{"compound": "Pm-3m KZnF3(100) on I4/mmm Ba2SnO4(001)", "method": "r2SCAN+rVV10 with HSE06 band edges", "valence offset (film less substrate) [eV]": -2.01, "conduction offset (film less substrate) [eV]": -0.0511}
{"compound": "cubic PbTiO3(100) with an orthorhombic AgCu2PS4(010) overlayer", "method": "r2SCAN+rVV10 with HSE06 band edges", "valence offset (film less substrate) [eV]": 0.832, "conduction offset (film less substrate) [eV]": 0.619}
{"compound": "cubic BeSe(110) with a zinc-blende AlSb(110) overlayer", "method": "r2SCAN+rVV10 with HSE06 band edges", "valence offset (film less substrate) [eV]": 1.07, "conduction offset (film less substrate) [eV]": -0.711}
{"compound": "P-3m1 Ag2BaS2(10-11) on Pmn21 Cu2HgSiSe4(010)", "method": "r2SCAN+rVV10 with HSE06 band edges", "valence offset (film less substrate) [eV]": 0.240, "conduction offset (film less substrate) [eV]": 1.19}
{"compound": "P42/mnm MgF2(100) on F-43m ZnSe(100)", "method": "r2SCAN+rVV10 with HSE06 band edges", "valence offset (film less substrate) [eV]": -6.20, "conduction offset (film less substrate) [eV]": 1.09}
{"compound": "cubic MgSe2(100) with a X1-La2SiO5(010) overlayer", "method": "r2SCAN+rVV10 with HSE06 band edges", "valence offset (film less substrate) [eV]": -1.92, "conduction offset (film less substrate) [eV]": 1.66}
{"compound": "Fm-3m KF(100) on Immm Rb2PtS2(001)", "method": "r2SCAN+rVV10 with HSE06 band edges", "valence offset (film less substrate) [eV]": -3.83, "conduction offset (film less substrate) [eV]": 2.16}
{"compound": "R-3m BaNiF6(10-10) on I4/mmm Ca4P2O(001)", "method": "r2SCAN+rVV10 with HSE06 band edges", "valence offset (film less substrate) [eV]": -3.47, "conduction offset (film less substrate) [eV]": -1.53}
{"compound": "cubic GaAs(110) with an orthorhombic LaCrO3(100) overlayer", "method": "r2SCAN+rVV10 with HSE06 band edges", "valence offset (film less substrate) [eV]": -2.62, "conduction offset (film less substrate) [eV]": 0.484}
{"compound": "tetragonal SrS2(001) with a cubic CaSe(100) overlayer", "method": "r2SCAN+rVV10 with HSE06 band edges", "valence offset (film less substrate) [eV]": 1.14, "conduction offset (film less substrate) [eV]": 1.61}
{"compound": "antifluorite Na2Te(110) with a cubic KCl(110) overlayer, fit 3", "method": "r2SCAN+rVV10 with HSE06 band edges", "valence offset (film less substrate) [eV]": -3.16, "conduction offset (film less substrate) [eV]": 0.710}
{"compound": "P-3m1 La2O3(0001) on P63/m Sr3GaN3(0001)", "method": "r2SCAN+rVV10 with HSE06 band edges", "valence offset (film less substrate) [eV]": -1.79, "conduction offset (film less substrate) [eV]": 2.06}
{"compound": "tetragonal BaTiO3(100) with a cubic BaSe(100) overlayer", "method": "r2SCAN+rVV10 with HSE06 band edges", "valence offset (film less substrate) [eV]": 2.35, "conduction offset (film less substrate) [eV]": 1.74}
{"compound": "monoclinic Al2O3(100) with a cubic CaTe(100) overlayer", "method": "r2SCAN+rVV10 with HSE06 band edges", "valence offset (film less substrate) [eV]": 3.56, "conduction offset (film less substrate) [eV]": -1.06}
{"compound": "orthorhombic Zn2SnO4(010) [spinel (110)] with an orthorhombic Al4CO4(010) overlayer", "method": "r2SCAN+rVV10 with HSE06 band edges", "valence offset (film less substrate) [eV]": 0.465, "conduction offset (film less substrate) [eV]": 2.86}
{"compound": "cubic LaAlO3(100) with a cubic SrTe(100) overlayer", "method": "r2SCAN+rVV10 with HSE06 band edges", "valence offset (film less substrate) [eV]": 1.94, "conduction offset (film less substrate) [eV]": -0.734}
{"compound": "cubic Sc2O3(100) with a cubic GaN(100) overlayer", "method": "r2SCAN+rVV10 with HSE06 band edges", "valence offset (film less substrate) [eV]": 1.88, "conduction offset (film less substrate) [eV]": -0.805, "experimental value": "the interface of GaN with Sc2O3: valence band offset = 0.8 eV (GaN's edge is the higher, pulsed laser deposited film, XPS), conduction band offset = 2.1 eV (Sc2O3's edge is the higher, plasma-enhanced MBE film, XPS)"}
{"compound": "cuprite Cu2O(110) with a tetragonal SnF4(001) overlayer", "method": "r2SCAN+rVV10 with HSE06 band edges", "valence offset (film less substrate) [eV]": -4.55, "conduction offset (film less substrate) [eV]": -0.955}
{"compound": "orthorhombic SrZnO2(100) with an antifluorite Li2O(111) overlayer, fit 2", "method": "r2SCAN+rVV10 with HSE06 band edges", "valence offset (film less substrate) [eV]": -0.403, "conduction offset (film less substrate) [eV]": 2.41}
{"compound": "rhombohedral NaScO2(10-14) with a cubic NaCl(100) overlayer", "method": "r2SCAN+rVV10 with HSE06 band edges", "valence offset (film less substrate) [eV]": -1.28, "conduction offset (film less substrate) [eV]": -0.379}